Simulation summary

Cu4CrFeSi2Se8 (Amm2) was studied in SOGGA11 (remark: doubtful: it includes the strain energy of another functional's geometry), where its energy of mixing ΔE_mix (reference states: Cu2FeSiSe4 and Cu2CrSiSe4, both in space group I-42m) equals 3.254 meV atom⁻¹.